Calculated properties

[DFT-PBEsol] Hf2ZnAl3 (R-3m): lowest zone-centre optic mode frequency (negative when imaginary) = 115.3 1/cm
[hybrid DFT (HSE06)] SrCu2Ag3 (R3m) (remark: doubtful: the cell and its end members may not have kept one structure): E_mix (ref. SrAg5 and SrCu5, both F-43m) = 61.28 meV atom⁻¹
[hybrid DFT (HSE06)] MgHfNi4 (F-43m): D(E) averaged from about 0.2 eV below to about 0.2 eV above EF = 0.501 states/eV per atom
[MACE-MPA-0 (machine-learned potential)] SrInB2O6 (R-3): bulk modulus = 88 GPa
[PET-MAD-S 1.6 (machine-learned potential)] Rb2InScS4 (P-3m1): lowest zone-centre optic mode frequency (negative when imaginary) = 48.01 1/cm
[DFT (LDA)] AuCd-type MoIr (remark: without LO-TO splitting): highest-frequency Γ mode without LO–TO splitting = 231 1/cm
[DFT-PBEsol] SrCuGaN (P4/nmm): bulk resistivity at room temperature = 25 uOhm cm
[DFT (r2SCAN)] InGaY4Sb6 (Cm): mean atomic volume = 35 Å³ per atom
[DFT (r2SCAN)] SrSiAs2 (I-42d): conduction-band effective mass = 0.39 m_e
[DFT-PBEsol] K2LiAlH6 (Fm-3m), +1.6% biaxial strain in the (001) plane, other dimensions held: elastic strain energy = 1.328 meV atom⁻¹, ⟨σ∥⟩ (tension positive) = 1.115 GPa
[DFT-PBEsol] Co2HfSi2 (I4/mmm), +0.75% biaxial strain in the (100) plane: D(E) averaged from about 0.2 eV below to about 0.2 eV above EF = 0.500 states/eV per atom, elastic strain energy = 1.564 meV atom⁻¹, ⟨σ∥⟩ (tension positive) = 2.643 GPa
[DFT (r2SCAN)] Al2AsSb (I-42d), +1.2% biaxial strain in the (001) plane (remark: without LO-TO splitting): highest-frequency Γ mode without LO–TO splitting = 360 1/cm
[DFT (r2SCAN)] Ag4Sc (I4/m): volumetric mass density = 8.922 g/cm³, average nearest-neighbor distance = 2.914 Å, unit-cell edge length a = 6.593 Å, lattice parameter c = 4.079 Å, avg. NN distance at the Ag site (12 neighbors) = 2.927 Å [expt.: a = 6.574, c = 4.069 Å (MoNi4 type (D1a), powder)]
[hybrid DFT (HSE06)] Rb5Li3O4 (P-43m) (remark: doubtful: the cell and its end members may not have kept one structure): E_mix (ref. Li2O and Rb2O, both Fm-3m) = 445.5 meV atom⁻¹
[rVV10] Mo2SSe2Te (R3m), -1.2% biaxial strain in the (0001) plane: computed bandgap = 0.6 eV
[DFT-PBEsol] AgCuSi (P-6m2): formation energy = 0.1 eV per atom